- BaSr3Hf2O7S(110) surface in Cmmm: DFT-r2SCAN surface energy 1.05 J/m2
- CaCdBe2F8 (calcium cadmium beryllium fluoride) in I-4m2: DFT-r2SCAN density 3.76 g/cm³, energy above competing phases -1 meV/atom, cohesive energy 4.91 eV/atom